Simulation summary

Q: What does r²SCAN give for BaSiN2 [Cmce, #64]?
A: The formation energy is -1.37 eV/atom.

Task: estimate the GGA-PBEsol result for Hf3Cu4Si2 [P-62m, #189].
Answer: formation energy -0.54 eV/atom

Task: estimate the r²SCAN+rVV10 result for NaBiO2 [C2/c, #15].
Answer: formation energy -1.52 eV/atom

Q: What does r²SCAN give for Pd4SiSb [Pnma]?
A: The formation energy is -0.52 eV/atom.

Task: estimate the r²SCAN result for Sr5Pb3 [I4/mcm, #140].
Answer: formation energy -0.71 eV/atom

Task: estimate the vdW-DF-cx result for ScSe3 [Cmcm, #63].
Answer: formation energy -1.09 eV/atom

Task: estimate the r²SCAN+rVV10 result for YIn(BO3)2 [R-3].
Answer: formation energy -2.86 eV/atom

Q: What does r²SCAN give for Ta8Sn [I4/mmm]?
A: The formation energy is -0.01 eV/atom.

Q: What does r²SCAN give for Pt3Bi2S2 [I213]?
A: The formation energy is -0.38 eV/atom.

Q: What does r²SCAN+rVV10 give for ScInTe2 [R-3m, #166]?
A: The formation energy is -0.99 eV/atom.

Q: What does r²SCAN give for CaNi3 [R-3m, #166]?
A: The formation energy is -0.12 eV/atom.

Q: What does r²SCAN give for Zr3Sn2 [P4/mbm]?
A: The formation energy is -0.57 eV/atom.

Task: estimate the r²SCAN result for MnCo2Al4 [R-3m].
Answer: formation energy -0.41 eV/atom

Q: What does r²SCAN+rVV10 give for Hg3CdSe4 [I-42m, #121]?
A: The formation energy is -0.35 eV/atom.

Task: estimate the r²SCAN result for Bi7Ga16MoS32 [I4].
Answer: formation energy -0.70 eV/atom

Q: What does r²SCAN give for Mg6AgGa5 [Cmmm]?
A: The formation energy is -0.14 eV/atom.